Calculated properties

- oxygen-vacancy–hydrogen complex near the interface of SiO2-capped polar GaN, 2.5 Å into the amorphous SiO2 from interface 1, the Ga face, (0001), of GaN against SiO2: hybrid DFT (HSE06) (remark: one site in one model; this method missed its lab check) isotropic Ga-69 hyperfine coupling of the atom with the most spin (charge state 0) 3251.5 MHz
- antiferrodistortive SrTiO3, mercury replacing titanium (Hg_Ti), charge -1, spin 1/2, about C1 symmetry, nucleus: O with 1 Ti at 1.87 Å, 1 Hg at 2.12 Å and 3 Sr at 2.54 to 3.04 Å, 2.12 Å from the atom with the most spin, mean of 2 alike: hybrid DFT (HSE06) (remark: this charge is never the stable one; some of the distortion may be the host's own) net p spin on the atom (in its PAW sphere) 0.130 electrons
- Si dangling bond with back-bonds to two Si and one Ge near the interface between the HfO2/SiO2 bilayer and Si0.5Ge0.5(001) pseudomorphic to Si, 0.6 Å into the Si0.5Ge0.5 from interface 4, the lower (001) face of Si0.5Ge0.5 against SiO2, total charge +1, reaction: Si-H + H in a bond of the channel → bare Si + H2: DFT (r2SCAN) (remark: one path at one site in one model; a lower spin state wasn't relaxed; the same calculation in HSE06 missed its lab check) forward barrier 0.72 eV, reverse barrier 0.52 eV, reaction energy (final less initial state) 0.21 eV
- zinc-blende GaP (F-43m), O on P's site next to Zn on Ga's site, charge -1, spin 1/2, about Cs symmetry, nucleus: P with 4 Ga at 2.35 to 2.39 Å, 2.39 Å from the atom with the most spin: hybrid DFT (HSE06) (remark: this charge is never the stable one; the isotropic part lacks core polarization) isotropic ³¹P hyperfine coupling a 92.6 MHz, axial ³¹P hyperfine coupling b (A∥ = a + 2b) 13.9 MHz
- a free-standing (001) film of 6 cation layers cut from monoclinic (P21/c) HfO2, 2×1 cell, bare, doped with 1 Ti for Hf per 53 Å² cell, dopants in the outermost cation layer: r2SCAN+rVV10 (remark: not checked against measurements; includes a lasting rearrangement of the host) mean change on doping in the bond vectors of cation layer 1 (counted from the face near the dopants) 0.47 Å, mean change on doping in the bond vectors of cation layer 2 (counted from the face near the dopants) 0.18 Å, mean change on doping in the bond vectors of cation layer 3 (counted from the face near the dopants) 0.05 Å, mean change on doping in the bond vectors of cation layer 4 (counted from the face near the dopants) 0.02 Å, mean change on doping in the bond vectors of cation layer 5 (counted from the face near the dopants) 0.01 Å, mean change on doping in the bond vectors of cation layer 6 (counted from the face near the dopants) 0.00 Å
- reaction S(O)2(OH)(OOH) + GeH(SiH3)3 → H2SO4 + GeH(SiH3)2(OSiH3) in aqueous solution, undissociated molecules at 1 mol/L in pure water, no explicit solvent: PBE0-D3(BJ)/SMD//B3LYP-D4 (remark: checked against only a few measurements) Gibbs energy of reaction at 25 °C -411.6 kJ/mol
- nitrogen vacancy with added OH near the interface of Si3N4 on silicon(001), 0.1 Å into the Si from interface 1: DFT (r2SCAN) (remark: one site in one model; one charge is only metastable; the passivant doesn't stay bonded at the defect; the same calculation in HSE06 missed its lab check) transition level above valence band of Si (+2/0) -0.44 eV, transition level above valence band of Si (+1/0) -0.92 eV, transition level above valence band of Si (0/-1) 2.21 eV, transition level above valence band of Si (0/-2) 1.70 eV, transition level above valence band of Si (-1/-2) 1.20 eV
- O vacancy close to the Ge(001)/HfO2 interface, 0.4 Å into the amorphous HfO2 from interface 1, the upper (001) face of Ge against HfO2: hybrid DFT (HSE06) (remark: one site in one model; one charge is only metastable; includes a wider rearrangement of the stack; the carrier is trapped on other atoms nearby; this method missed its lab check) transition level above valence band of Ge (+1/0) -0.20 eV
- [Sn(C2H4NO2)(H2O)2]⁺(aq) = [Sn(C2H4NO2)(OH)(H2O)](aq) + H⁺(aq), ligand, in any protonation state: glycinate: r2SCAN-D4/SMD//B3LYP-D4 with no outer waters and a literature proton hydration energy (remark: the same calculation in ωB97M-V/SMD missed its lab check; the method's mean absolute error on like measurements is 4.0 log units) pKa at 25 °C 2.0
- clean vicinal Si(001)-2×1 with rebonded SB steps, reaction NH3(g) → NH2* + H* (dissociative adsorption) at the two atoms of the upper terrace's last dimer (bare Si and bare Si), 4.73 nm² cell: transition-state theory on RPBE//r2SCAN+rVV10 (remark: r2SCAN+rVV10 missed its lab check on barriers; the steps were kept buckled, though a level form with spins is lower in some methods) log10 of the rate of crossing the barrier in s⁻¹ (from the gas at 1 Torr, per free site, 600 °C) 2.7, log10 of the rate of crossing the barrier in s⁻¹ (from the gas at 1 Torr, per free site, 800 °C) 2.7, log10 of the rate of crossing the barrier in s⁻¹ (from the gas at 1 Torr, per free site, 1000 °C) 2.7, log10 of the rate constant of crossing the barrier in s⁻¹ (from the adsorbed state, 400 °C) 6.1, log10 of the rate constant of crossing the barrier in s⁻¹ (from the adsorbed state, 600 °C) 7.6, log10 of the rate constant of crossing the barrier in s⁻¹ (from the adsorbed state, 800 °C) 8.6
- a single Ta adatom on V(110): r2SCAN+rVV10 (remark: this method missed its lab check on metal adatoms; the slab's magnetism may be an artefact) adsorption energy from the free atom (negative if bound) -6.476 eV
- α-Al2O3 (R-3c), interstitial Fe, net spin 2 μB at charge +2 and 3 μB at charge +1, in a metastable form at charge +2: DD-r2SCAN (remark: a lower electronic state was found) transition level above valence band (+2/+1) 5.14 eV, transition level below conduction band (+2/+1) 5.01 eV
- monoclinic ZrO2 (P21/c), tantalum replacing zirconium adjacent to silicon replacing zirconium (Ta_Zr–Si_Zr), charge 0, spin 1/2, about C1 symmetry, nucleus: Si with 3 O at 1.66 to 1.69 Å, part of the defect and with the most spin: PBEsol on HSE06 geometries (remark: this charge is never the stable one) net spin on the atom (in its Voronoi cell) 0.558 electrons
- HCN(ads) → CN(ads) + H(ads) on Al/Cu-terminated θ-CuAl2(101): rev-vdW-DF2 (remark: a much lower path may exist) C-H distance in the transition state (breaking bond) 1.49 Å, magnitude of the transition state's imaginary frequency (rigid slab) 941 cm-1, net Bader charge on the adsorbate in the transition state -0.89 e, zero-point correction to the forward barrier -0.20 eV
- gaseous AlCpH2, name: (cyclopentadienyl)dihydridoaluminium: G0W0@ωB97X-D3(BJ)//ωB97X-D3(BJ) binding energy of occupied level 1 (counted from the highest, with levels of like energy grouped) 8.7 eV
- Nb on Mo's site beside O on Te's site in free-standing monolayer 2H-MoTe2: dielectric-dependent range-separated hybrid r2SCAN (remark: such values missed their lab check) transition level above valence band (+1/0) 0.00 eV, transition level below conduction band (+1/0) 1.91 eV, transition level relative to the vacuum level (+1/0) -5.40 eV, transition level above valence band (0/-1) 0.79 eV, transition level below conduction band (0/-1) 1.11 eV, transition level relative to the vacuum level (0/-1) -4.60 eV
- 6-atom Ni cluster on the β-Si3N4(10-10) surface with NH2 and NH groups at 4.5 and 4.5 per nm², respectively, lowest form found, unreacted with the surface: rev-vdW-DF2 (remark: the same calculation in r2SCAN+rVV10 missed its lab check; an atom lies within the surface) energy per atom relative to the bulk metal 1.74 eV, energy to split into adsorbed clusters of 3 and 3 atoms 1.88 eV
- HfO2 (Pca21), C on O's site next to Ta on Hf's site, charge +3, at a 3-fold site of O, C1 symmetry, local vibrational mode: the only one: RPBE at r2SCAN's lattice (remark: its lab check passed, but had no case like this) harmonic wavenumber 950 cm-1
- aqueous conversion of [Nb(C6H4O2)(C6H5O2)(OH)2(H2O)] (distorted octahedral, singlet, ligand bound by 3 phenolic O, protonated at phenolic O) to [NbO(C6H5O2)2(OH)(H2O)] (octahedral, singlet, ligand bound by 2 phenolic O and 1 phenolic OH, protonated at coordinated phenolic O and phenolic O), balanced by liquid water; ligand, in any protonation state: catecholate: PBE0-D3(BJ)/SMD//B3LYP-D4 with no outer waters (remark: not checked against measurements) standard Gibbs energy change at 25 °C 13.4 kJ/mol
- wurtzite-structure AlN containing 4.17 at.% strontium and 4.17 at.% germanium relative to total cations, stress-free, one quasi-random Al44Sr2Ge2N48 cell, lowest unconstrained path found for polarization reversal in 48 formula units: r2SCAN+rVV10 (remark: not checked against measurements) switching barrier 87.4 meV per formula unit
- amorphous InGaZnO4 generated with a cooling rate of 270 K/ps, In atom (bonded to 5 O; 2.77 Å from the defect) at an O vacancy with one H 4.0 Å away (charge +1; as H on metal; the missing O was bonded to 1 In and 2 Zn; the metals nearest to the vacant site are Zn at 1.8 Å, In at 2.2 Å, Zn at 2.3 Å, In at 2.8 Å and Ga at 3.1 Å): LAK on r2SCAN geometries (remark: such values missed their lab check, which had only other elements; a learned potential made the glass; includes a lasting rearrangement of the glass) quadrupole coupling C_Q of ¹¹⁵In 242 MHz
- bare β-Ga2O3(010), C atom (bonded to 3 H and C) of intact adsorbed EtSH, coverage 0.73 per nm²: HSE06 ΔSCF on r2SCAN+rVV10 geometries (remark: its lab check passed, but had no case like this; the surface is metastable, as it has a lower form; at best metastable, as a reacted form is lower) core-level C 1s binding energy (from the vacuum level of the adsorbate-free surface, calibrated to one measured line) 290.98 eV
- Ir at the Σ3 (111)[1-10] symmetric tilt grain boundary of bcc Mo, one solute atom per 0.69 nm²: RPBE (remark: only its sign in r2SCAN was checked against measurements) Rice-Wang change in the work of separation per solute atom (negative if embrittling) (solute at its most stable site on either fracture surface) 0.42 eV
- AlFI2 adsorbed on Al-terminated D023-ZrAl3(110): r2SCAN+rVV10//rev-vdW-DF2 (remark: the same calculation in rev-vdW-DF2 missed its lab check) adsorption energy (negative if bound) -2.78 eV, formation energy (against Al(s), HF(g), HI(g) and H2(g)) -5.93 eV
- polar o-phase (Pca21) ZrO2 containing uncompensated O vacancies at a site concentration of 1.56%, clamped to the polar phase's (111) plane at -2% biaxial strain, in its own lowest orientation, Zr32O63 cell: DFT (r2SCAN) (remark: not checked against measurements) shortest edge of the pseudocubic cell 5.042 Å, middle edge of the pseudocubic cell 5.054 Å, longest edge of the pseudocubic cell 5.234 Å
- Co(0001) (clean surface), C atom (bonded to 2 H and 2 C; one of 2 alike) of intact adsorbed tricarbonyl(1,3-cyclohexadiene)ruthenium, coverage 1.19 per nm²: r2SCAN ΔSCF on r2SCAN+rVV10 geometries (remark: not checked against measurements; the hole is probably overscreened in this small cell; a charge-transfer final state, so the main line may lie higher) core-level C 1s binding-energy shift (relative to C bonded to 2 H and 2 C in gaseous Ru(chd)(CO)3, after adding the adsorbate-free surface's work function) -0.80 eV, final-state (screening) part of the C 1s shift (relative to C bonded to 2 H and 2 C in gaseous Ru(chd)(CO)3, after adding the adsorbate-free surface's work function) -1.54 eV
- CuAu-I ordered In0.5Ga0.5As (P-4m2), hydrogen interstitial defect adjacent to sulfur replacing arsenic (H_i–S_As), In and Ga in alternate (001) planes (the real alloy is mostly random), charge 0, atom: S with 1 Ga at 2.36 Å and 2 In at 2.57 Å, part of the defect: HSE06 ΔSCF on r2SCAN geometries (remark: such values missed their lab check, which had only other elements; one k-point can split like atoms by about 0.3 eV) core-level S 2p binding-energy shift (relative to S on As's site at charge +1) -0.72 eV
- ZnSnO3 (amorphous), reaction Sn-O + HF → Sn-F + H-O of one molecule with one Sn-O bond, at one 2.04 Å bond picked as typical, with the attacked Sn bonded to 6 O, and the leaving O to 2 Sn and 1 Zn at angles of 127° and 128° to the bond, in the product: r2SCAN+rVV10 (remark: a learned potential made the glass; other bonds change too; the molecule falls apart with no barrier; the attacked bond doesn't fully break) distance from the attacked Sn to the leaving O 2.18 Å, distance from the attacked Sn to the molecule's F 2.06 Å, distance from the molecule's F to the transferred H 3.31 Å, distance from the leaving O to the transferred H 0.99 Å
- amorphous In-Ga-Zn oxide (In:Ga:Zn = 3:1:2), H atom (neighbours In at 1.83 Å (which has 4 O), Zn at 1.99 Å (4 O); nearest O at 2.49 and 2.53 Å) at an O vacancy with one H 2.8 Å away (charge -1; as H on metal; the missing O was bonded to 1 In, 1 Ga and 2 Zn; the metals nearest to the vacant site are Ga at 1.5 Å, In at 1.8 Å, Zn at 2.7 Å, Zn at 2.9 Å and Zn at 3.0 Å): DFT (r2SCAN) (remark: such values missed their lab check, which had only other elements; a learned potential made the glass; it may ionize in a larger cell; metals trap two of the electrons, and in HSE06 such forms are almost never as stable as charge +1) quadrupole coupling C_Q of ²H 0.040 MHz, field-gradient asymmetry η 0.51
- Nb2O5 (amorphous), one triplet O2 molecule, at one cell's bottleneck, in a ring of 8 Nb and 8 O atoms, centred 1.94 Å from the nearest atom of the undisturbed glass, closest contact O to O 2.37 Å: r2SCAN on r2SCAN+rVV10 geometries (remark: not checked against measurements; a learned potential made the glass; bonds of the glass change; the search can miss sites where the gas takes an electron or reacts; a lower path may be missing; counted from a lower form of the glass) barrier to diffusion (highest point of the easiest path through the glass, relative to the lowest site) 1.97 eV
- amorphous In-Zn oxide (In:Zn = 1:1), O atom (bonded to 1 In and 3 Zn; 3.17 Å from the defect) at an O vacancy (charge 0; the missing O was bonded to 1 In and 3 Zn; nearest metals In at 1.9 Å, Zn at 2.0 Å, Zn at 2.3 Å, Zn at 2.4 Å and In at 2.9 Å): DFT (r2SCAN) (remark: such values missed their lab check; a learned potential made the glass; it may ionize in a larger cell) quadrupole coupling C_Q of ¹⁷O -1.66 MHz, field-gradient asymmetry η 0.51
- cubic Te1 Zn1 (F-43m), in shear on (111) along [1-10], other stresses relaxed: DFT (r2SCAN) strain normal to the plane (at 1.4% shear strain) 0.0 %, strain normal to the plane (at 3.5% shear strain) 0.0 %, strain normal to the plane (at 7% shear strain) 0.0 %, strain normal to the plane (at 10.5% shear strain) 0.1 %, strain normal to the plane (at 14% shear strain) 0.2 %, strain normal to the plane (at 17.5% shear strain) 0.1 %